Simulation summary

1. Ga2SiO5 [Pnnm]: r2SCAN, Reuss's bound at 300 K Reuss bulk modulus K<sub>R</sub> at 300 K (r2SCAN) 132.8 GPa
2. lanthanum molybdenum oxide La<sub>6</sub>MoO<sub>12</sub> [R-3, #148]: r2SCAN, Reuss's bound at 300 K Reuss bulk modulus K<sub>R</sub> at 300 K (r2SCAN) 124.9 GPa
3. gadolinium orthogallate (GdGaO<sub>3</sub>) [Pnma, #62]: r2SCAN, Reuss's bound at 300 K Reuss bulk modulus K<sub>R</sub> at 300 K (r2SCAN) 187.9 GPa
4. WFe<sub>2</sub> Laves phase: r2SCAN, Reuss's bound at 300 K Reuss bulk modulus K<sub>R</sub> at 300 K (r2SCAN) 218.1 GPa
5. rock salt tantalum(IV) carbide: r2SCAN, Reuss's bound at 300 K Reuss bulk modulus K<sub>R</sub> at 300 K (r2SCAN) 329.0 GPa; vs experiment: bulk modulus 283 GPa (rock salt, single crystal, from measured single-crystal elastic constants)
6. NaNbO2 [P63/mmc]: r2SCAN+rVV10, Reuss's bound at 300 K Reuss bulk modulus K<sub>R</sub> at 300 K (r2SCAN) 154.6 GPa
7. zirconium nickel phosphide Zr<sub>6</sub>Ni<sub>20</sub>P<sub>13</sub> [P-6, #174]: r2SCAN, Reuss's bound at 300 K Reuss bulk modulus K<sub>R</sub> at 300 K (r2SCAN) 195.4 GPa
8. intermetallic Eu<sub>2</sub>IrGa<sub>3</sub> [P6<sub>3</sub>/mmc, #194]: r2SCAN, Reuss's bound at 300 K Reuss bulk modulus K<sub>R</sub> at 300 K (r2SCAN) 71.9 GPa
9. intermetallic Tm<sub>2</sub>In<sub>3</sub> [P4/m, #83]: r2SCAN, Reuss's bound at 300 K Reuss bulk modulus K<sub>R</sub> at 300 K (r2SCAN) 58.7 GPa
10. manganese cobalt silicide Mn<sub>3</sub>Co<sub>8</sub>Si<sub>5</sub> [Pm-3m, #221]: r2SCAN, Reuss's bound at 300 K Reuss bulk modulus K<sub>R</sub> at 300 K (r2SCAN) 226.1 GPa
11. Ruddlesden-Popper dibarium stannate: r2SCAN, Reuss's bound at 300 K Reuss bulk modulus K<sub>R</sub> at 300 K (r2SCAN) 103.6 GPa
12. AgCuZnGeTe4 [I-4]: r2SCAN+rVV10, Reuss's bound at 300 K Reuss bulk modulus K<sub>R</sub> at 300 K (r2SCAN) 51.1 GPa